Calculated properties

Cu<sub>3</sub>SbS<sub>4</sub> [No. 215], fixed Cu<sub>3</sub>AsS<sub>4</sub> cell
functional: hybrid DFT (HSE06)
computed VBM–CBM gap: 0.00 eV
measured: unstrained Cu3SbS4 (famatinite, I-42m): band gap = 0.74 eV (298 K)

Ca<sub>2</sub>ZnO<sub>3</sub> [No. 164]
functional: LC-ωPBE
computed VBM–CBM gap: 10.20 eV

SrPt<sub>2</sub>AlGe [No. 129], fixed SrPt<sub>2</sub>SnGe cell
functional: HSE12s+SOC
computed VBM–CBM gap: 0.00 eV

BaTa4C6 [P4/mmm]
functional: hybrid DFT (HSE06)
computed VBM–CBM gap: 0.00 eV